According to r²SCAN, Zn3In3Si2TaO14 in P321 has a computed energy band gap of 2.57 eV.

At the HSE06+D3 level, C12H12N2Te2 in P-1 shows a computed energy band gap of 2.26 eV.

According to HSE06, Mo2Ta3CN4 in P3m1 has a computed energy band gap of 0.00 eV.

According to HSE06, CO2 in R-3c has a computed energy band gap of 8.50 eV.

At the HSEsol level, NiPt4Ag5 in Pmmm shows a computed energy band gap of 0.00 eV.

According to r2SCAN+rVV10, Re2Nb2S5Te3 in P3m1 has a computed energy band gap of 0.00 eV.

According to LDA, Mg2CaAsSb in P3m1 has a computed energy band gap of 0.93 eV.

At the HSE06+D3(BJ) level, Mo3NbS3Se5 in P3m1 (at 1 GPa) shows a computed energy band gap of 0.00 eV.